With DD-PBE0 on HSE06 geometries, we obtain for O-site C neighboring Zr-site Si (CO–SiZr) in monoclinic O2Zr (charge -1, spin 1/2, on the O site with 4 Zr at a mean 2.21 Å, about C1 symmetry, nucleus: Zr with 6 O at 2.07 to 2.31 Å and 1 C at 2.57 Å, 2.57 Å from the atom with the most spin) (remark: this charge is never the stable one) a ⁹¹Zr quadrupole coupling constant C_Q of -30.5 MHz and an atomic spin population (Voronoi partitioning) of 0.017 electrons.
Calculations on Si on Hf's site next to Si on Hf's site in HfZrO4 [Pc] (polar orthorhombic phase, Hf and Zr in alternate (001) planes, charge +1, spin 1/2, about C1 symmetry, nucleus: Zr with 7 O at 2.05 to 2.66 Å, 2.66 Å from the atom with the most spin) with HSE (remark: a lower, rearranged state exists) yield a ⁹¹Zr quadrupole coupling constant C_Q of -58.8 MHz, a η of 0.24, an atomic spin population (Voronoi partitioning) of -0.003 electrons and a d-projected spin magnetization within the atom's PAW sphere of -0.001 electrons.